[HSE] Aurivillius-phase SrBi2Ta2O9 in Cmc21, Cu on Bi's site: nearest-neighbour distance dNN of Cu (neighbour: O), charge +4 = 1.78 Å, copper displacement from the lattice site in the +4 charge state = 1.00 Å, nearest-neighbour distance dNN of Cu (neighbour: O), charge +3 = 1.79 Å, copper displacement from the lattice site in the +3 charge state = 0.97 Å, nearest-neighbour distance dNN of Cu (neighbour: O), charge 0 = 1.81 Å, copper displacement from the lattice site in the 0 charge state = 1.21 Å